| Compound | Space group | Method | E_f [eV per atom] |
|---|---|---|---|
| Lu2Hf2Ti2Ga3N3 | Cmc21 | r²SCAN | -1.28 |
| HoNi4Al | Cmmm | r²SCAN | -0.52 |
| tantalum tungsten nickel silicide (Ta3WNiSi) | Cmm2 | GGA-PBEsol | -0.41 |
| TiTa8V intermetallic | R-3m | r²SCAN | 0.04 |
| Ti6Sn2N | I4/mmm | r²SCAN | -0.71 |
| ordered Hg0.5Cd0.5S | I-42d | r2SCAN+rVV10 | -0.49 |
| Er2MgIr3 | P4/mmm | r²SCAN | -0.78 |
| ThCoC2 | Amm2 | r²SCAN | -0.33 |
| zirconium telluride (Zr2Te) | P6_3/mmc | r²SCAN | -0.62 |
| tantalum vanadium germanide (Ta2V3Ge) | P6_3/mmc | r²SCAN | -0.29 |
| MgAl2Te2O10 | P42/mnm | r²SCAN | -2.11 |
| Ta5Ga3N | P63/mcm | r²SCAN | -0.57 |
| ordered Hf0.25Ti0.75N | Cmmm | r²SCAN | -1.91 |
| Na4AlSi7ON11 | P1 | r²SCAN | -1.37 |
| vanadium cobalt silicide (V5CoSi2) | P-4m2 | r²SCAN | -0.49 |
| SrLaScSiO6 | F-43m | r²SCAN | -3.49 |